Computed values

Task: estimate the DFT (PBEsol) result for C4 Nb3 W1 (11-20) in #166 (4.7 Å thick film).
Answer: calculated bandgap energy 0.00 eV

Q: What does r2SCAN meta-GGA give for Cr1 Os4 Ru1 V6 in #44?
A: The calculated bandgap energy is 0.00 eV.

Task: estimate the r²SCAN+rVV10 result for the (100) surface of CoAu2Zn5 in I4/mmm (7.9 Å film).
Answer: calculated bandgap energy 0.00 eV

Task: estimate the HISS result for Mg1 Ti5 (11-20) in #187 (8.8 Å thick film).
Answer: calculated bandgap energy 0.00 eV

Q: What does r²SCAN+SOC give for N4 Ta1 Zr4 (001) in #87 (6.9 Å thick film)?
A: The calculated bandgap energy is 0.00 eV.

Task: estimate the HSE06 hybrid DFT result for the (010) surface of Ir5RhAl6 in Cmmm (19.0 Å film).
Answer: calculated bandgap energy 0.00 eV

Task: estimate the HSE06+D3(BJ) result for HfZrTiTe3Se3 in Cm.
Answer: calculated bandgap energy 0.00 eV

Task: estimate the HISS result for Cd3 Mg2 Se3 Te2 (11-20) in #160 (8.8 Å thick film).
Answer: calculated bandgap energy 2.74 eV

Task: estimate the DFT (PBEsol) result for NdAlSiGe in P3m1.
Answer: calculated bandgap energy 0.00 eV

Q: What does HSE06 hybrid DFT give for Br2 Cs2 I2 Sn1 in #139?
A: The calculated bandgap energy is 1.75 eV.

Task: estimate the evGW0@r²SCAN result for Cl3 K1 (001) in #2 (7.6 Å thick film).
Answer: calculated bandgap energy 7.51 eV

Q: What does HSE06 hybrid DFT give for In3 Ni2 in #164?
A: The calculated bandgap energy is 0.00 eV.